LAK on r2SCAN geometries run on amorphous indium gallium oxide with an atomic In:Ga ratio of 1:5, Ga atom (bonded to 5 O; 3.88 Å from the defect) at interstitial H (charge +1; as a hydroxyl; nearest metals Ga at 2.2 Å, Ga at 2.5 Å, In at 2.6 Å, Ga at 2.8 Å and Ga at 3.0 Å) (remark: such values missed their lab check; a learned potential made the glass) finished: NQCC C_Q for Ga-71 = 24.9 MHz